According to BEEF-vdW, GeGaSbSe (space group P3m1) has a wavenumber of the lowest-lying optical phonon at the Brillouin zone centre (negative if imaginary) of 51.94 cm^-1.
At the optPBE-vdW level, MgSc2SiO6 (space group P-6m2) shows a wavenumber of the lowest-lying optical phonon at the Brillouin zone centre (negative if imaginary) of 22.80 cm^-1.
According to PET-OMAD-S+D3(BJ) (machine-learned potential), tetragonal CHN (space group I4mm) (at 2 GPa) has a wavenumber of the lowest-lying optical phonon at the Brillouin zone centre (negative if imaginary) of 259.4 cm^-1.
According to PET-OMat-S (machine-learned potential), Co6ZrSi4 (space group P-6m2) has a wavenumber of the lowest-lying optical phonon at the Brillouin zone centre (negative if imaginary) of 122.5 cm^-1.